Calculated properties

Task: estimate the r²SCAN result for Ni3IrGa4 [No. 139].
Answer: elastic constant (C11) 279 GPa, elastic constant (C12) 111 GPa, elastic constant (C13) 171 GPa, elastic constant (C33) 216 GPa, elastic constant (C44) 91.7 GPa and elastic constant (C66) 26.9 GPa

Task: estimate the r²SCAN result for Mg5IrPt4 [No. 123].
Answer: electrons per atom (filled shells, Ir 5d) 8.6, band centre from the Fermi level (filled shells, Ir 5d) -1.99 eV, electrons per atom (filled shells, Pt 5d) 9.4 and band centre from the Fermi level (filled shells, Pt 5d) -3.32 eV